Simulation summary

Compound & Symmetry & Method & Result \\
\hline
Mg-Rh-Ir compound Mg$_{2}$Rh$_{9}$Ir & P4/mmm, No. 123 & r²SCAN & mean Mg Bader volume 4.9 Å³; mean Rh Bader volume 16.0 Å³; mean Ir Bader volume 15.0 Å³ \\
Sc4IrPd2Zn & R-3m & r²SCAN & mean Sc Bader volume 10.8 Å³; mean Ir Bader volume 27.6 Å³; mean Pd Bader volume 24.8 Å³; mean Zn Bader volume 21.3 Å³ \\
CuAs$_{7}$PS$_{7}$Br & P2$_{1}$/c, No. 14 & r2SCAN+rVV10 & mean Cu Bader volume 14.3 Å³; mean As Bader volume 25.1 Å³; mean P Bader volume 14.8 Å³; mean S Bader volume 28.7 Å³; mean Br Bader volume 32.0 Å³ \\
Cr-Ir-Pt compound CrIr$_{2}$Pt & P4/mmm, No. 123 & r²SCAN & mean Cr Bader volume 8.9 Å³; mean Ir Bader volume 15.7 Å³; mean Pt Bader volume 15.8 Å³ \\
BaNiCuSi & P-6m2 & r²SCAN & mean Ba Bader volume 28.6 Å³; mean Ni Bader volume 16.5 Å³; mean Cu Bader volume 16.2 Å³; mean Si Bader volume 20.5 Å³ \\
iron vanadium selenide Fe$_{2}$VSe$_{3}$ & P2$_{1}$/m, No. 11 & r2SCAN+rVV10 & mean Fe Bader volume 12.4 Å³; mean V Bader volume 10.7 Å³; mean Se Bader volume 28.6 Å³ \\
Y-Mg-Ni compound Y$_{3}$MgNi$_{8}$ & R3m, No. 160 & r²SCAN & mean Y Bader volume 14.4 Å³; mean Mg Bader volume 6.1 Å³; mean Ni Bader volume 15.6 Å³ \\
rubidium zirconium telluride Rb$_{2}$ZrTe$_{3}$ & C2/c, No. 15 & r2SCAN+rVV10 & mean Rb Bader volume 31.4 Å³; mean Zr Bader volume 16.7 Å³; mean Te Bader volume 55.4 Å³ \\
BaCaAl2 & Cmcm & r²SCAN & mean Ba Bader volume 40.6 Å³; mean Ca Bader volume 40.4 Å³; mean Al Bader volume 34.3 Å³ \\
Hg$_{2}$CuBS$_{4}$ & I$\bar{4}$, No. 82 & r²SCAN & mean Cu Bader volume 13.6 Å³; mean Hg Bader volume 23.2 Å³; mean B Bader volume 3.9 Å³; mean S Bader volume 22.5 Å³ \\
potassium gadolinium palladium oxide KGdPdO$_{3}$ & C2/m, No. 12 & r²SCAN & mean K Bader volume 18.5 Å³; mean Gd Bader volume 14.6 Å³; mean Pd Bader volume 16.9 Å³; mean O Bader volume 13.5 Å³ \\
KCdAuS2 & P2/c & r2SCAN+rVV10 & mean K Bader volume 21.4 Å³; mean Cd Bader volume 17.7 Å³; mean Au Bader volume 27.1 Å³; mean S Bader volume 30.1 Å³ \\